Si₂Te [Cmcm] by r²SCAN+rVV10 -> rigidity modulus 22 GPa, Young's modulus (Y) 55 GPa
AlTi₄ [Imma], (105) facet by DFT (PBEsol) -> vacuum work function 4.31 eV
1T-LiTiS2 [P-3m1] by r2SCAN meta-GGA -> calculated density 3.06 g/cm^3, signed distance to the hull of all other phases (positive above) -31 meV atom⁻¹, E_coh per atom 4.68 eV/atom, electronic density of states at the Fermi level N(E_F) 0.31 per eV per atom
Li2CdGeS4 [Pmn21] by HSE06 hybrid DFT -> calculated VBM–CBM gap 3.50 eV [observed: band gap 3.1 eV]
TeSO₅ [P1̄] by HSE06 hybrid DFT -> calculated VBM–CBM gap 4.86 eV
PbPd₆Li [P6₃/mmc] by r2SCAN meta-GGA -> compression modulus 138 GPa
HfP₂O₆F₂ [P3̄m1] by r²SCAN+rVV10 -> magnetic moment 0.00 μ_B/atom
SrGeB₂O₆ [R3̄] by r2SCAN meta-GGA -> electronic part of the relative permittivity at the r²SCAN level 3.04
Ruddlesden-Popper ZrBa₂O₄, Rh_Zr center by the study of a defect (r²SCAN, against HSE06's band edges) -> mid-gap defect formation energy in the most favourable chemical-potential limit -0.36 eV
Tl₃GeF₇ [P4/mbm] by r2SCAN meta-GGA -> calculated density 7.21 g/cm^3, signed distance to the hull of all other phases (positive above) 17 meV atom⁻¹, E_coh per atom 3.82 eV/atom
CuCd2GaTe4 [I-42m] by HSEsol -> enthalpy of formation -0.45 eV/atom
trichromium silicide (Cr₃Si) [Pm3̄n], (100) facet by the study of adsorption in BEEF-vdW (on RPBE's structures) -> BEEF-vdW ensemble uncertainty in the N adsorption energy 0.14 eV
SnZnLa [P6₃/mmc] by HSE06 hybrid DFT -> calculated VBM–CBM gap 0.00 eV
ZnMg₃Te₄ [Pmm2] by r²SCAN+rVV10 -> atomic volume 32.0 A^3/atom
SnCuDy₃Se₇ [P6₃] by HSE06 hybrid DFT (remark: 4f levels left out) -> calculated VBM–CBM gap 1.94 eV
ScAuS₂ [R3̄m] by HSE06 hybrid DFT -> calculated E_g (direct) 3.12 eV, calculated density 5.53 g/cm^3, signed distance to the hull of all other phases (positive above) 15 meV atom⁻¹
CoZrGe₃ [Cmmm] by r2SCAN meta-GGA -> enthalpy of formation -0.36 eV/atom
VTiCu₆Se₈ [F4̄3m], (100) facet by r2SCAN meta-GGA -> vacuum work function 4.96 eV
Ca2CdAs2 [Cm] by r²SCAN+rVV10 -> magnetic moment 0.00 μ_B/atom
InScTe₃ [R3m], (112̄0) facet, slab: large by the study of adsorption in HSE06 (starting from r²SCAN's structures) (remark: at this coverage) -> DFT-HSE06 adsorption energy of atomic hydrogen 0.55 eV
Sn₅Cu₆ [C2/c], (021) facet by r2SCAN meta-GGA -> surface energy 0.90 J/m^2
Li4Fe3Cr3Sb2O16 [Cm] by HSE06 hybrid DFT -> calculated E_g (direct) 3.14 eV
Cu₈Li₃ [P1̄], (11̄0) facet by r2SCAN meta-GGA -> surface energy 1.11 J/m^2
Ir₅Sc₂SiB₂ [P4/mbm], (311) facet by r2SCAN meta-GGA -> vacuum work function 4.51 eV
Nb₃ScO₉ [P2₁/m] by HSE06 hybrid DFT -> magnetic moment 0.00 μ_B/atom
VMnTe₃ [P2₁/m], (102̄) facet by r²SCAN+rVV10 -> vacuum work function 5.19 eV
BiZr₅ [Cmmm], (131) facet by r2SCAN meta-GGA -> surface energy 1.32 J/m^2
yttrium carbodiimide (Y₂(CN₂)₃) [C2/m], Bᵢ center by r2SCAN meta-GGA -> B binding energy (one added atom) -3.11 eV, ΔV on adding one B atom 2.6 Å³, ΔM_tot of the cell on adding one B atom 1 μB
Ni₂₇ScSi₂₆ [Pm3̄m], (110) facet, spin polarisation off by r2SCAN meta-GGA -> surface energy 0.56 J/m^2
RuCa₃LiO₆ [R3̄c] by HSE06 hybrid DFT -> calculated VBM–CBM gap 2.85 eV
CsYCdSe3 [Cmcm], (011) surface by r2SCAN meta-GGA -> surface energy 0.37 J/m^2
WIn₆O₁₂ [R3̄], (0001) facet by DFT (PBEsol) -> surface energy 0.68 J/m^2